DFT results

Within LDA, Ac₄O₄Br₃Cl [I4mm, tetragonal] (remark: doubtful: it includes the strain energy of another functional's geometry) is found to have a heat of formation of -3.4 eV/atom. Within PBEsol, a neutral O interstitial defect in Sr₂CaPbTe₄ [P2/m, monoclinic] (vs. pure elements, 32 atoms/cell) is found to have an energy of formation of -1.6 eV. Within PBEsol, Sc₂Se₂Te [Immm, orthorhombic] is found to have a mean atomic volume of 26 Å^3/atom. Within PBEsol, In₅As₃Sb₂ [C2/m, monoclinic] is found to have a lattice parameter a of 12.86 angstrom, a lattice constant b of 5.808 angstrom, a unit-cell edge length c of 9.109 angstrom, a ρ of 7.057 g cm⁻³, an average nearest-neighbor distance of 2.813 angstrom and a β (conventional cell) of 133.9 deg.